Calculations on Mg on Hf's site next to Si on Hf's site in HfO2 (Pca21) (charge -3, spin 1/2, about C1 symmetry, nucleus: Si with 3 O at 1.67 to 1.70 Å, part of the defect and with the most spin) with HSE06 hybrid DFT (remark: the electron may be partly the host's own; the isotropic part lacks core polarization) yield a ²⁹Si isotropic hyperfine coupling constant of -1607 MHz and an A_dip(²⁹Si) (A∥ = A_iso + 2A_dip) of -60.4 MHz.
Calculations on the band of the bend of CH bonded to two C and Ru (mixed with the C-C stretch of CH bonded to two C and Ru; bend of CH bonded to two C and two Ru; the 3rd highest in wavenumber of 6 such; 2 modes per cell) at the reacting site before the step C5H5* → C5H4* + H* (earlier: Cp is adsorbed alone) on clean Ru(0001) (1.0 nm² per periodic cell) with r2SCAN+rVV10 (remark: such values missed their lab check in r2SCAN+rVV10) yield a minimum harmonic wavenumber among the band's modes of 1039 cm^-1 and a harmonic frequency ω of the band's highest-frequency mode of 1053 cm^-1.
With DFT (PBEsol), we obtain for the band of the antisymmetric C-H stretch of CH3 bonded to Si (6 modes per cell) at the reacting site before the step O-SiMe3* + MoO2Cl2 → O-MoO2Cl* + SiMe3Cl (earlier: SiMe3(NMe2) binds at O-H and loses NMe2 as HNMe2) on SiO2(101) (α-cristobalite, 4.9 single silanols/nm²) (1.6 nm² per periodic cell) (remark: such values missed their lab check in r2SCAN+rVV10) a harmonic vibrational frequency (intensity-weighted average) of 3036 cm^-1.
With LDA on r2SCAN+rVV10 geometries, we obtain for a free-standing (101) film of 8 cation layers cut from polar orthorhombic (Pca21) Hf0.5Zr0.5O2 (polar axis c, Hf and Zr in alternate planes, with 3 H2O taken up on each face per 37 Å² cell) (remark: not checked against measurements; it may have no barrier to the lower form; sensitive to the arrangement of H; only metastable) a difference in vacuum energy level, positively poled face minus negatively poled face of -2.39 eV.
Calculations on an O atom (bonded to 2 Ga and 1 Zn; 2.52 Å from the defect) at an O vacancy with one H 4.2 Å away (charge -1; as H on metal; the missing O was bonded to 2 In and 1 Zn; the metals nearest to the vacant site are In at 1.6 Å, In at 1.8 Å, Zn at 2.2 Å, Zn at 2.6 Å and In at 3.4 Å) in low-density amorphous InGaZnO4 (5.24 g/cm³) with r2SCAN meta-GGA (remark: such values missed their lab check; a learned potential made the glass; metals trap two of the electrons, and in HSE06 such forms are almost never as stable as charge +1) yield a ¹⁷O C_Q of 4.87 MHz and a ηQ of 0.63.
With r2SCAN meta-GGA, we obtain for the Mg_Si–Ge_Si complex in 4H-SiC (Si(h) and Si(k) sites, total magnetization 2 μ_B (q = 0) and 1 μ_B (q = -1)) (remark: the pair isn't bound at some charges; such values missed their lab check) a ΔE_rel at q = 0, initial geometry q = -1 of 0.19 eV, a S (q = 0, from the q = -1 geometry) of 2.5, an effective vibrational quantum ħΩ at charge 0 along the generalized coordinate Q between charge states 0 and -1 of 57 meV, a ΔE_rel at q = -1, initial geometry q = 0 of 0.21 eV, a S (q = -1, from the q = 0 geometry) of 2.6 and an effective vibrational quantum ħΩ at charge -1 along the generalized coordinate Q between charge states 0 and -1 of 64 meV.
With r2SCAN+rVV10//rev-vdW-DF2, we obtain for adsorbed CH3NH splitting into adsorbed CH3 and NH on θ-CuAl2(101) (Al/Cu-terminated) (remark: not checked against measurements) a reaction energy with each species adsorbed separately of -0.38 eV.
Calculations on the Zr_Al–Be_Al complex in wurtzite AlN (P6_3mc) (charge 0, atom: N with 1 Be at 1.84 Å, 2 Al at 1.87 Å and 1 Zr at 2.01 Å, 1.8 Å from the defect) with r2SCAN ΔSCF (remark: such values missed their lab check) yield a ΔBE(N 1s) vs. defect-free bulk of -0.41 eV, an initial-state component of the nitrogen 1s XPS chemical shift, referenced to the defect-free host of -0.13 eV and a ΔEB(N 1s) due to final-state effects (vs. the pristine host) of -0.28 eV.
Calculations on the etch step (*N)2SiF2 + HF(g) + H2O(g) → (*N)SiF3 + *NH + H2O(g) (HF breaking the Si-N back bond, with H2O as the proton's relay; once the site has reacted with 1 HF) on a-Si3N4 (NH2 areal density = 4.3 nm⁻², NH areal density = 4.3 nm⁻²) (Si site with initial bond lengths Si-F 1.59, 1.60 Å and Si-N 1.71, 1.73 Å, breaking the 1.71 Å bond, 1.16 nm² cell) with r2SCAN+rVV10 (remark: not checked against measurements; a better way to the gas may need less; its edge-sharing tetrahedra may be unusually reactive; one patch of a glass that a learned potential made; one site of one small amorphous model; the surface is metastable, as it has a lower form) yield a desorption energy of the gas-phase product of 0.47 eV.
With ωB97M-V with measured sublimation enthalpies and rev-vdW-DF2's formation energy of the solid, we obtain for the reaction Ti(N(CH3)2)4(g) + 2 SiH3CH3(g) → TiSi2(s) + 2 HN(CH3)2(g) + 2 CH3NCH2(g) + 2 H2(g) + 2 CH4(g) (remark: this method missed its lab check) a heat of reaction at 298 K (ΔH) of 0.83 eV.
With HSE06 hybrid DFT, we obtain for the v_Ga–Ge_Ga complex in wurtzite GaN (P6_3mc) (net magnetization 1 μB (q = -1), 0 μB (q = -2)) (remark: such values missed their lab check) a ΔE_rel at q = -1, initial geometry q = -2 of 0.56 eV, a S (q = -1, from the q = -2 geometry) of 13, an effective vibrational quantum ħΩ at charge -1 along the generalized coordinate Q between charge states -1 and -2 of 38 meV, a ΔE_rel at q = -2, initial geometry q = -1 of 0.66 eV, a S (q = -2, from the q = -1 geometry) of 14 and an effective vibrational quantum ħΩ at charge -2 along the generalized coordinate Q between charge states -1 and -2 of 42 meV.
With r2SCAN meta-GGA, we obtain for the recoil ejection of Cl from the surface of Cl/Si(100) at a coverage of 10.2 nm⁻² (substrate initially bare with p(2×2) buckled dimers) (momentum imparted along the outward normal to the topmost atom, Cl, held to the surface by 1 Cl-Si bond, 1.18 nm² surface cell at 0 K) a pre-recoil Cl–Si bond distance between the kicked species and the surface of 2.04 angstrom and a q(Cl) of the kicked atom (Bader partitioning, before recoil) of -0.72 e.